Calculated properties

amorphous Ga2O3, Ga atom (bonded to 4 O; 3.04 Å from the defect) at interstitial H (charge -1; as H on metal; nearest metals Ga at 1.5 Å, Ga at 2.5 Å, Ga at 2.8 Å, Ga at 3.0 Å and Ga at 3.2 Å)
functional: LAK on r2SCAN geometries
remark: such values missed their lab check; a learned potential made the glass; usually not the lowest form at this charge; includes a lasting rearrangement of the glass
⁷¹Ga quadrupolar coupling constant C_Q: -7.2 MHz

SiH3Cl adsorbed on Ru/Si-terminated CsCl-type RuSi(110) precovered with 3.1 PF3 per nm², slab cell with a surface area of 0.97 nm²
functional: RPBE//rev-vdW-DF2
remark: the same calculation in rev-vdW-DF2 missed its lab check on clean surfaces; it may split as it lands; an adsorbed state may be short-lived
coverage-induced change in adsorption energy from the clean surface (positive if weaker): 0.63 eV

bare Au(111), band of the umbrella of CH3 bonded to N (one mode per cell) at the reacting site after the step SiMe3(NMe2) → SiMe3* + NMe2*, 1.2 nm² cell
functional: r2SCAN+rVV10
remark: not checked against measurements; the real surface's full reconstruction is left out; the product may have lower forms
IR intensity per cell with the field normal to the surface: 0.0 km/mol

thermal (non-plasma) ABC-type ALD of Ni on Ni(111) with A = NiCp(NO), B = HI, C = H2, doses: 10 Pa for 2 s then 100 Pa for 10 s then 100 Pa for 10 s, with 5 s purges
functional: a mean-field microkinetic model on rev-vdW-DF2 (worse than guessing on published processes)
remark: this model missed its lab check; may miss an oxide, with no Hubbard U; the model has no sink for the precursor's carbon, so any that stays limits growth; the precursor may go on decomposing, so the real window may end far lower; the film may be impure; by-products leave only because the model's crowding weakens their binding
minimum temperature of the ALD window, scanned from 50 to 400 °C: 275 °C

gas-phase reaction RhF3 → RhF2 + F
functional: a collision-limit estimate on CCSD(T)//PBE0-D3(BJ) with Lindemann falloff
remark: not checked against measurements; the program warned about an electronic state
upper bound on the rate constant as log10(k/s⁻¹), 300 °C, 100 Pa N2: -9.2

bare bixbyite In2O3(111), Si atom (bonded to 2 N and 2 C) of intact adsorbed SiMe2(NMe2)2, coverage 0.56 per nm²
functional: r2SCAN ΔSCF on r2SCAN+rVV10 geometries
remark: its lab check passed, but had no case like this
Si 2p3/2 binding energy (referenced to the vacuum level of the adsorbate-free surface, calibrated to one measured line): 107.08 eV

non-crystalline In-Ga oxide of metal composition In:Ga = 1:5, O atom (bonded to 3 Ga; 2.19 Å from the defect) at an O vacancy (charge +2; the missing O was bonded to 3 Ga; nearest metals Ga at 2.0 Å, Ga at 2.0 Å, Ga at 2.3 Å, Ga at 2.8 Å and Ga at 3.0 Å)
functional: HSE06 on r2SCAN geometries
remark: such values missed their lab check; a learned potential made the glass
electric quadrupole coupling constant C_Q of the O-17 nucleus: -4.64 MHz

GaAs(110) with Ga-OH and As-H surface groups, one on each top Ga and As atom, reaction O-H* + AlMe3 → O-AlMe2* + CH4 (first ligand exchange), in-plane supercell area 1.35 nm²
functional: r2SCAN+rVV10
remark: not checked against measurements
binding energy before reaction (negative if bound): -1.58 eV
ΔE_rxn from the separated reactants to the separated products: -2.71 eV
reaction energy from separated reactants to adsorbed products, before desorption: -2.91 eV
desorption energy of the gaseous product: 0.20 eV

ZrN (zirconium(III) nitride) (Fm-3m), Sb_Zr center
functional: DFT-r2SCAN
remark: not checked against measurements
Sb impurity formation energy, referenced to bulk Sb and bulk Zr: 7.36 eV

crystalline InGaZnO4 (R3m) at a substitutional Ti doping level of 3.1×10²¹/cm³ (Zn-site fraction 25%), crystal with separate Ga and Zn layers, neutral dopants in a periodic supercell, undoped r2SCAN lattice parameters, Cs site symmetry, without SOC
functional: LAK on r2SCAN geometries
remark: the same calculation in HSE06 missed its lab check; another form is close in energy, and other methods may prefer it
optical effective mass for E ∥ c (pure host, rigid bands, equal electron count): 0.960 m0
optical effective mass perpendicular to the c axis (undoped host, rigid bands, same electron concentration): 0.555 m0

Mo(CO)2(ads) → Mo(CO)(ads) + CO(ads) on C-covered Mo(110), initial C coverage 11.6 atoms nm⁻², slab cell with a surface area of 1.12 nm²
functional: RPBE//rev-vdW-DF2
remark: this method puts whole depositions too far uphill; the surface itself rearranges; the layer rearranges into a lower form than its reference; the layer has a lower arrangement that the search missed; the search may have missed a lower arrangement of the layer; may include a further rebuilding of the surface
ΔE of reaction with adsorbates at infinite separation: 0.29 eV

non-crystalline Ga-Zn oxide of metal composition Ga:Zn = 5:1, O atom (bonded to 3 Ga at 1.90 to 1.96 Å), non-defective cell, melt-quench realization 3
functional: r2SCAN with semicore states
remark: such values missed their lab check; a learned potential made the glass
electric quadrupole coupling constant C_Q of the O-17 nucleus: -4.74 MHz